[TASK] K2PbZnF6 (Fm-3m): theoretical smallest direct gap = 6.746 eV
[ωB97X] SrAl2Te4 (I422): theoretical smallest direct gap = 6.606 eV
[TASK] Pb2AcNaSe4 (I4/mmm): theoretical smallest direct gap = 1.878 eV
[r²SCAN0] Zr3SSe5 (P3m1): theoretical smallest direct gap = 2.599 eV